Simulation summary

We ran MACE-MPA-0 (machine-learned potential) on Ti2NbHfSi4 (space group Pmmm) (remark: without LO-TO splitting) and found that its top optical phonon is 372 cm⁻¹.
When AuIF6 (space group Fm-3m, no. 225) is calculated with HSE06 hybrid DFT, the mean electron mass is 0.56 electron masses.
We ran DFT (PBEsol) on B6P3BiSb2 (space group P3m1) and found that its lowest optical phonon at the zone centre (negative if imaginary) is 58.45 cm⁻¹.
We ran PET-OMat-S (machine-learned potential) on RhAuBaP2 (space group I-4m2, no. 119) and found that its volume is 21.7 Å³ per atom.
When MoSe2 (space group C2/m, no. 12) is calculated with rVV10, the calculated band gap is 0.00 eV. Measurements on MoSe2 (layer-type, P63/mmc) find a band gap of 1.1 eV.
When TlI-type SnS (ε_biax = -2% in the (010) plane) is calculated with mBJ, the mean electron mass is 0.30 electron masses. As measured, unstrained SnS (orthorhombic, Pnma) has an electron mass of 0.45 m_e (density-of-states).
When Rh2Y5O12 (space group C2/m, no. 12) (under an applied pressure of 4 GPa) is calculated with DFT (PBEsol), the volume is 12.6 Å³ per atom.
When AlGaFe (space group I4mm, no. 107) (under an applied pressure of 4 GPa) is calculated with PBEsol+DMFT, the calculated band gap is 0.00 eV.
We ran DFT (PBEsol) on Pb4Zn4Se7Te (space group P3m1) and found that its volume is 29.3 Å³ per atom.
We ran r2SCAN meta-GGA on Al2Cd5 (space group I4/mmm, no. 139) (under an applied pressure of 2.5 GPa) and found that its lattice constant a is 3.850 Å, its lattice constant c is 19.26 Å, its density is 7.164 g/cm³, its mean distance to the nearest neighbour is 2.735 Å and its mean distance from the Cd site to its 14 nearest neighbours is 3.238 Å.
We ran r2SCAN meta-GGA on MgIrSn2 (space group Cmcm) and found that its energy of formation is -0.36 eV per atom.
We ran r²SCAN+rVV10 on HfVS3Se (space group Pm) and found that its density of states within about 0.2 eV of the Fermi level is 0.302 states/eV per atom, its spin polarisation near the Fermi level is 76.35 %, its shear modulus (Hill average) is 24.44 GPa, its Young's modulus (Hill average) is 60.19 GPa, its largest spin moment on one atom is 1.268 μB and its Poisson's ratio (Hill average) is 0.231.